Compound; Space group; Case; Theory; QP band gap Eg (G0W0/HSE06, with SOC) [eV]; Conduction-band-edge exchange splitting ΔEex (G₀W₀/HSE06 + SOC) [eV]; Offset of the lowest unoccupied d level above the conduction band edge from HSE06-based G₀W₀ including spin-orbit coupling [eV]
monoclinic Fe2MoO4; C2/m, no. 12; start: HSE06; spin-polarised G0W0@HSE06 (with PBEsol+U's spin-orbit coupling added); 1.69; 1.09; 0.00
monoclinic FeMo3O6; Pc, no. 7; start: HSE06; spin-polarised G0W0@HSE06 (with PBEsol+U's spin-orbit coupling added); 1.57; 1.07; 0.00
rhombohedral B2FeO6V; R-3, no. 148; start: HSE06; spin-polarised G0W0@HSE06 (with r2SCAN+U's spin-orbit coupling added); 3.12; 1.94; 0.00
rhombohedral CuFeLa2O6; R-3, no. 148; start: HSE06; spin-polarised G0W0@HSE06 (with PBEsol+U's spin-orbit coupling added); 1.86; 1.70; 0.00
MnF3; P6/m; start: HSE06; spin-polarised G0W0@HSE06 (with r2SCAN+U's spin-orbit coupling added); 3.86; 2.44; 0.00
triclinic C2CuMnO6; P-1, no. 2; start: HSE06; spin-polarised G0W0@HSE06 (with r2SCAN+U's spin-orbit coupling added); 4.33; 2.56; 0.00
rhombohedral FeHfMgO6V; R3, no. 146; start: HSE06; spin-polarised G0W0@HSE06 (with r2SCAN+U's spin-orbit coupling added); 2.80; 1.79; 0.00
triclinic Ag2CoF3O4S; P1, no. 1; start: HSE06; spin-polarised G0W0@HSE06 (with r2SCAN+U's spin-orbit coupling added); 3.39; 0.00; 0.00
rhombohedral MgO6Sn2V; R3, no. 146; start: HSE06; spin-polarised G0W0@HSE06 (with r2SCAN+U's spin-orbit coupling added); 1.67; 0.00; 4.16
rhombohedral Cu2NiO6Si; R3, no. 146; start: HSE06; spin-polarised G0W0@HSE06 (with r2SCAN+U's spin-orbit coupling added); 1.28; 4.01; 0.00
monoclinic Fe2Mg6Ni3O12; C2, no. 5; start: HSE06; spin-polarised G0W0@HSE06 (with r2SCAN+U's spin-orbit coupling added); 4.20; 1.98; 0.00
rhombohedral Fe2GaO6V; R3, no. 146; start: HSE06; spin-polarised G0W0@HSE06 (with r2SCAN+U's spin-orbit coupling added); 2.24; 1.74; 0.00
rhombohedral FeO10ScZn7; R3m, no. 160; start: HSE06; spin-polarised G0W0@HSE06 (with r2SCAN+U's spin-orbit coupling added); 3.78; 0.00; 0.42
rhombohedral HgNi3O8Xe; R-3m, no. 166; start: HSE06; spin-polarised G0W0@HSE06 (with r2SCAN+U's spin-orbit coupling added); 3.49; 0.00; 1.98
rhombohedral BBrNi3O8; R-3m, no. 166; start: HSE06; spin-polarised G0W0@HSE06 (with r2SCAN+U's spin-orbit coupling added); 3.49; 0.00; 1.70
monoclinic Ag2CuF2O4S; Cm, no. 8; start: HSE06; spin-polarised G0W0@HSE06 (with r2SCAN+U's spin-orbit coupling added); 5.36; 0.21; 0.34